First-principles data

Q: What does mTASK give for Tl2KCsSe4 (I422) (I422-ordered, unlike-pair fraction 100%)?
A: The calculated band gap is 2.0 eV.

Q: What does PBEsol+DMFT give for VMo2Se2Te4 (P3m1) ((0001)-plane biaxial strain: +2%)?
A: The calculated band gap is 0.0 eV.

Task: estimate the M06-SX result for NiSr3N2O (P4/mmm).
Answer: calculated band gap 2.7 eV

Q: What does r2SCAN+D3(BJ)-ATM give for NbTe2 (P-6m2) (ε_[1-100] = -2%, uniaxial)?
A: The calculated band gap is 0.0 eV.
In experiments on unstrained NbTe2 (C2/m), the band gap is 0 eV (a metal, no gap).

Q: What does HSEsol give for CdSn3S3Te (R3m)?
A: The calculated band gap is 1.1 eV.

Q: What does QSGW give for Se (C2221) (ε_[010] = -1%, uniaxial)?
A: The calculated band gap is 1.9 eV.
Measurements on unstrained Se (hexagonal (grey, metallic), P3121) find a band gap of 1.79 eV (300 K).

Q: What does HISS give for C2F3N (Cmc21) (at 3 GPa)?
A: The calculated band gap is 9.6 eV.

Q: What does PBE0 give for HgGaBr4 (P-1) (+4.5% biaxial strain in the (001) plane)?
A: The calculated band gap is 4.2 eV.